Calculated properties

At the r2SCAN level, Rh4Hf3Te4 in P-43m, #215 shows an atomic volume of 22.3 Å3/atom.

According to the study of doping limits (r2SCAN+rVV10, against HSE06's band edges), C8P4N12S8 in P-1, #2 has an n-type doping limit (E_CBM − EF) of 1.34 eV, an E_pin(p-type) − E_VBM of 0.57 eV and a larger of the doping-limit offsets EC − E_lim(n) and E_lim(p) − EV of 1.34 eV.

At the r2SCAN level, Mo26Sb in R-3m, #166 shows an atomic volume of 16.0 Å3/atom.

According to r2SCAN, V_Zn^0 in ZnGe2P2 in I4_1/amd, #141 (Zn-rich regime) has a formation energy E_f of 2.07 eV.

At the r2SCAN+U level, LiNi8Ga3O16 in C2, #5 shows an incompressibility of 177 GPa.

At the r2SCAN level, YbNi2 in Fd-3m shows a net magnetization of 0.00 μ_B/atom.

According to r2SCAN, LaV2CP2 in P4/mmm, #123 has a heat of formation of -0.90 eV/atom.

According to r2SCAN+rVV10, CaAc2ZrTe6 in P2_1/c, #14 has an incompressibility of 44 GPa.

According to r2SCAN, the (100) facet of In2AlN3 in Cmc2_1, #36 has an ionization potential (IP) of 5.29 eV.

At the r2SCAN level, the (40-1) surface of Cu11Au7Si2 in Cm shows a surface energy of 1.22 J/m^2.

According to r2SCAN+rVV10, the (105) surface of In4Sb3Se in I-42m (remark: perhaps lowered by a distortion) has a surface energy of 0.50 J/m^2.

At the r2SCAN level, RhZr2N2Se2 in R-3m, #166 shows an atomic volume of 15.8 Å3/atom.

At the r2SCAN+rVV10 level, Ru4ZnAl2Sn in P4/mmm, #123 shows a ρ of 9.54 g/cm^3, an energy above the lowest-energy combination of other phases of 83 meV per atom, an atomisation energy per atom of 5.26 eV/atom and a density of states at the Fermi level of 0.90 per eV per atom.

According to r2SCAN, Ba18Y11IrMo6O54 in P-1, #2 has a heat of formation of -3.10 eV/atom.

At the r2SCAN level, Mn7Ge3O20 in Cm shows a heat of formation of -1.91 eV/atom.

At the r2SCAN level, V_Sr^0 in SrCe2O4 in I-42d, #122 (Sr-rich regime) shows a formation energy E_f of 1.53 eV.